reaction cyclo[CH(Si)CHCHCHCH]* → (Cp)* + Si* on Ru/Si-terminated CsCl-type RuSi(110) by harmonic transition-state theory on rev-vdW-DF2 (remark: this method missed its lab check on barriers) → log10 of the forward rate constant in s⁻¹ (200 °C) 7.7, log10 of the forward rate constant in s⁻¹ (300 °C) 8.7, log10 of the forward rate constant in s⁻¹ (400 °C) 9.3, log10 of the backward rate constant in s⁻¹ (300 °C, per site at unit coverages) 11.0
HfCl4 adsorbed on bare TiN(111), ending in Ti, coverage 1.08 per nm², intact by r²SCAN+rVV10 (remark: the program warned about an electronic state; partly dissociated, with a bond stretched by over 18%; may include a change of the slab's magnetic state; the slab's magnetism is unchecked; the slab's magnetism is probably much exaggerated; at best metastable, as a reacted form is lower in r2SCAN+rVV10) → deformation energy of the surface 0.10 eV, deformation energy of the adsorbate 3.27 eV, interaction energy of the deformed adsorbate and surface -7.28 eV, nonlocal dispersion term of the adsorption energy -0.70 eV, zero-point energy change on adsorption 0.02 eV, highest harmonic wavenumber of the adsorbate 346 cm-1
clean (110) surface of NiAl, C atom (in C3NiO3; bonded to O and Ni, and to Ni of the surface; one of 2 alike) of reacted Ni(CO)4 (split into C3NiO3 (on Al and Ni) and CO (on Ni)), adsorbate coverage of 1.08 per nm² by r²SCAN+rVV10 (remark: other products may be lower) → bond length C-O 1.17 Å, bond length C-Ni 1.93 Å, bond length C-Ni (to the surface) 1.84 Å, height above the adsorbate-free surface's top heavy atom 1.9 Å
Co(CO)₃(NO) adsorption complex on an isolated two-dimensional MoS₂ single layer, intact molecule, surface coverage 0.72 nm^-2 by rev-vdW-DF2//r²SCAN+rVV10 (remark: not checked against measurements) → adsorption energy (negative if bound) -0.35 eV
dissociation of GeOI into GeO and I in the gas phase by B2GP-PLYP-D3(BJ)//ωB97X-D3(BJ) (remark: not checked against measurements) → bond dissociation energy at 0 K 0.19 eV
Sc(CH3C(O)CHC(CH2)O) adsorbed on Sc/Si-terminated ScSi(010) (axes c < a < b) by rev-vdW-DF2 (remark: this method missed its lab check) → formation energy (against Sc(s), CH4(g), H2O(g) and H2(g)) 1.89 eV
free pair of neutral sulfur and platinum atoms, energies in the center-of-mass system, classical scattering by the repulsive branch of the lowest state identified by scalar-relativistic r²SCAN (remark: not checked against measurements) → momentum-transfer cross section (at 100 eV) 3.96 Å², momentum-transfer cross section (at 300 eV) 2.56 Å², momentum-transfer cross section (at 1000 eV) 1.39 Å², momentum-transfer cross section (at 3000 eV) 0.712 Å²
additional F atom in a-Ti₃₅Al₁₅N₅₀, in one cell, at the highest saddle of the easiest endless path, with nearby atoms Ti 1.91, Al 1.93, Ti 2.41 Å away, without zero-point energy by PBEsol on rescaled r²SCAN geometries (remark: not checked against measurements; the glass itself settled at a saddle, which makes this unsure; for H in metallic glasses such barriers are mostly above the measured ones; a learned potential made the glass) → activation energy of permeation (per atom, from F2 gas) -2.24 eV, activation energy of diffusion 2.60 eV
hydroxylated monoclinic ZrO2(-111), with 4.5 bridging OH per nm², reaction [C4H9S]* + MoCl5 → Cl* + [C4H9S]MoCl4 at a full inhibitor layer of butanethiol (bound by BuSH + OH* → C4H9S* + H2O; 3.0 per nm²), less one molecule per cell,, 1.33 nm² cell, gas at 10 Pa by transition-state theory on r²SCAN+rVV10 (remark: not checked against measurements; in the adsorbed product the ligand only bridges to the surface; no saddle was found; the products lie above the transition state; with estimated vibrations) → log10 of the net rate per site in s⁻¹, ignoring competing reactions (250 °C) 2.0, log10 of the net rate per site in s⁻¹, ignoring competing reactions (400 °C) 4.1, log10 of the net rate per site in s⁻¹, ignoring competing reactions (550 °C) 4.0
low-density amorphous SiO₂, one CO molecule, lowest-energy interstitial site of one cell, centre 3.34 Å from the nearest pristine host atom, shortest contact with the host C···O 3.10 Å, static configuration by r²SCAN+rVV10 (remark: the glass is a bond-switching model) → harmonic wavenumber of the guest with the glass held still (highest mode) 2190 cm-1, harmonic wavenumber of the guest with the glass held still (2nd highest mode) 150 cm-1, harmonic wavenumber of the guest with the glass held still (3rd highest mode) 100 cm-1, harmonic wavenumber of the guest with the glass held still (4th highest mode) 50 cm-1, harmonic wavenumber of the guest with the glass held still (5th highest mode) 40 cm-1, harmonic wavenumber of the guest with the glass held still (6th highest mode) 30 cm-1
HfO₂ (Pca2₁) doped with Ce at 3.12% of the cation sublattice, cell and ions relaxed to zero stress, single Hf₃₁CeO₆₄ SQS cell by r²SCAN+rVV10 → mean Born effective charge of Ce 5.46 e, mean Born effective charge of Hf 5.22 e, mean Born effective charge of O -2.61 e
reaction 10 NiAl(s) + [Al(N(CH3)2)3]2(g) → 2 Ni5Al3(s) + 6 AlN(s) + 3 C(s) + 9 CH4(g) by r²SCAN+rVV10//rev-vdW-DF2 (remark: this method missed its lab check, putting depositions too far uphill) → electronic reaction energy -15.45 eV, reaction free energy with each gas at 1 bar (200 °C) -20.65 eV, reaction free energy with each gas at 1 bar (300 °C) -21.56 eV, reaction free energy with each gas at 1 bar (400 °C) -22.46 eV